formula	symmetry	case	method	remark	emission width at 0 K (electron capture at charge -1) [eV]	emission width at 0 K (hole capture at charge -2) [eV]
wurtzite AlN	P63mc	Mg on Al's site next to a vacancy of Al, net spin 3 μB at charge -1 and 2 μB at charge -2	HSE06	the spin is unsure; the pair isn't bound at some charges; such values missed their lab check	0.49	0.50